Task: estimate the DFT-PBEsol result for the Ta2Ni3Zn (10-10) surface (space group P6_3/mmc, #194) (8.4 Å slab).
Answer: WF 4.46 eV

Q: What does SCAN+rVV10 give for a (100) film of SrPdAuAs2 (about 9 Å thick (on the ordered crystal's own axes))?
A: The computed bandgap energy is 0.00 eV.

Q: What does rev-vdW-DF2 give for a two-dimensional structure of HfNb2Se6 (space group C2/m, #12) (2 monolayers)?
A: The WF is 5.28 eV.

Q: What does DFT-r2SCAN give for the AuAg4 (001) surface (space group I4/mmm, #139) (10.3 Å slab)?
A: The surface energy per unit area is 1.01 J m⁻².

Task: estimate the DFT-HSE06 result for SrGeN2 (space group I-42d, #122).
Answer: computed widest DOS gap near the Fermi level EF 3.914 eV and computed ε(lowest unoccupied) − ε(highest occupied) 3.914 eV

Q: What does DFT-HSE06 give for neutral N at an interstitial site (N(i)) in Ta2W3Mo2 (space group C2/m, #12) (28-atom simulation cell, with respect to the elemental phases) (remark: doubtful: it includes the strain energy of another functional's geometry)?
A: The formation energy E_f is -0.53 eV.

Task: estimate the DFT-PBEsol result for the HfNiSi (10-11) surface (space group R-3m, #166) (7.0 Å slab).
Answer: surface energy per unit area 2.16 J m⁻²

Task: estimate the DFT-HSE06 result for Ca2Mg10Al3Ga (space group C2).
Answer: computed bandgap energy 0.00 eV

Q: What does DFT-PBEsol give for a neutral C vacancy (next to 2 Hf and 4 Nb) in HfNb5C4 (space group P-1) (30-atom cell, from the pure elements) (remark: doubtful: it relaxed to a cell whose proportions differ from the given one's by over 8%)?
A: The formation energy E_f is 1.77 eV.

Q: What does DFT-HSE06 give for a (11-20) surface slab of PdSnSe2 (~8 Å thick, indexed on the ordered crystal's axes, outermost Sn replaced by Pb)?
A: The computed bandgap energy is 0.00 eV.

Task: estimate the DFT-r2SCAN result for a neutral In-on-Se antisite defect (In(Se)) (next to 1 Ge and 3 In) in ordered Sn0.5Ge0.5In2Se4 (space group R3m, #160) (28-atom simulation cell, with respect to the elemental phases).
Answer: formation energy E_f 1.31 eV

Task: estimate the DFT-PBEsol result for the (010) surface of CoSi (space group P21/c) (8.7 Å film).
Answer: WF 4.63 eV
Experimentally, CoSi (P213) has a work function of 4.87 eV (polycrystal).

Q: What does DFT-HSE06 give for Zn substituting for In in In2GaP2Sb (space group I-4m2) (1 in 10) (remark: doubtful: it includes the strain energy of another functional's geometry)?
A: The substitution energy E_sub is 0.30 eV.

Q: What does PBEsol+DMFT give for a neutral Al-site vacancy (V(Al)) (site 1 of 5) in Ru2Co2PtAl5 (space group P4mm, #99) (40-atom supercell)?
A: The largest paramagnetic-state d-shell local moment at long times is 0.163 μ_B and the largest equal-time local magnetic moment of any d shell is 1.368 μ_B.

Q: What does DFT-HSE06 give for Zn-site Au (Au(Zn)) in ZnGaAlS4 (space group I-4, #82) (1-in-5 replacement)?
A: The computed widest DOS gap near the Fermi level EF is 2.376 eV, the computed ε(lowest unoccupied) − ε(highest occupied) is 0.724 eV, the total spin magnetic moment of the cell is 1 μ_B and the largest atomic spin magnetic moment is 0.303 μ_B.

Task: estimate the r2SCAN+rVV10 result for Ba3Ta2CrO9 (space group P-3m1).
Answer: atomic volume 13.2 Å³ per atom

Task: estimate the DFT-PBEsol result for a neutral F-site vacancy (V(F)) (4-fold site) in CsSrF3 (space group P4/mbm, #127) (40-atom simulation cell, with respect to the elemental phases).
Answer: formation energy E_f 6.23 eV

Task: estimate the HISS result for VFeSb (space group P6_3/mmc, #194).
Answer: computed bandgap energy 0.00 eV

Q: What does DFT-r2SCAN give for the PdNi2InSb (11-20) surface (space group P3m1, #156) (4.2 Å slab)?
A: The surface energy per unit area is 1.10 J m⁻².

Task: estimate the DFT (LDA) result for the Pt2Al (100) surface (space group Pnma, #62) (10.8 Å slab).
Answer: WF 4.99 eV

Q: What does sX-LDA give for Ba3Hf2ZrO9 (space group P-3m1)?
A: The computed widest DOS gap near the Fermi level EF is 4.665 eV and the computed ε(lowest unoccupied) − ε(highest occupied) is 4.665 eV.

Task: estimate the DFT-PBEsol result for Ti3Ga (space group Pmmn, #59).
Answer: computed bandgap energy 0.00 eV

Task: estimate the DFT-PBEsol result for a neutral P-on-Mn antisite (site 2 of 2) in Mn2PAs (space group Pmn21) (32-atom cell).
Answer: mean radial displacement of the defect's first coordination shell (positive outward) 0.035 Å and largest displacement of a host atom 0.417 Å

Q: What does DFT-HSE06 give for a neutral Na vacancy (site 2 of 2) in Na2TlBiI6 (space group R3) (30-atom cell)?
A: The computed widest DOS gap near the Fermi level EF is 2.309 eV and the computed ε(lowest unoccupied) − ε(highest occupied) is 0.000 eV.